A neutral S monovacancy in ordered Cd0.5Zn0.5S0.5Se0.5 [No. 25] (+0.75% biaxial strain in the (100) plane ({100} in the parent tetragonal cell), 32-atom supercell, referenced to the pure elements) was studied in PET-OMAD-S (machine-learned potential), where its energy of formation equals 2.88 eV. Neutral As on the P site (site 3 of 3) in a sheet of AsP (36-atom supercell, P-rich conditions) was studied in MACE-MPA-0 (machine-learned potential), where its energy of formation equals 0.04 eV. Neutral In on the Sc site (site 2 of 2) in ordered Sc0.6In0.4N [No. 71] (pure-element reservoirs, 30-atom supercell) was studied in DFT-r2SCAN, where its energy of formation equals 4.76 eV. Within PET-OMat-S (machine-learned potential), a neutral In monovacancy (site 2 of 6) in In6GaP7 [No. 160] (pure-element reservoirs, 42-atom supercell) is found to have an energy of formation of 3.87 eV.